Calculated properties

r2SCAN+rVV10 predicts that rutile GeO₂ (stress-free, space group P42/mnm) (remark: not checked against measurements) has an avg. bond distance for Ge of 1.887 angstrom, a d_min of Ge bonds of 1.879 angstrom, an effective coordination number (ECN) of germanium of 6, a largest Ge displacement magnitude u_max from ideal positions of 0.00 angstrom and a largest O displacement magnitude u_max from ideal positions of 0.00 angstrom.
r2SCAN+rVV10 predicts that brookite TiO2 with 6 Ge for Ti in 8 formula units (one quasi-random cell, stress-free, space group Pc) (remark: not checked against measurements; the brookite cell's phonons weren't tested) has an avg. bond distance for Ge of 1.891 angstrom, an effective coordination number (ECN) of germanium of 6, an avg. bond distance for Ti of 1.940 angstrom and an effective coordination number (ECN) of titanium of 5.9.
r2SCAN+rVV10 gives an anatase-phase TiO₂/GeO₂ superlattice with (001) interfaces (2 and 2 cation planes in turn, stress-free, space group P21/m) (remark: not checked against measurements) an avg. bond distance for Ge of 1.891 angstrom, a d_min of Ge bonds of 1.871 angstrom, an effective coordination number (ECN) of germanium of 6, a largest Ge displacement magnitude u_max from ideal positions of 0.07 angstrom, an avg. bond distance for Ti of 1.940 angstrom and a d_min of Ti bonds of 1.914 angstrom.